Computed values

formula  case  functional  remark  ΔE<sub>seg</sub>, most stable site, referenced to the like site in bulk TiSi<sub>2</sub> (negative for binding) [eV]
Al on the Si sublattice at the (131) twin in C54 TiSi<sub>2</sub>  coverage of 1.37 solute atoms per nm², with c the longest axis and a the shortest  DFT-PBEsol  not checked against measurements  -0.26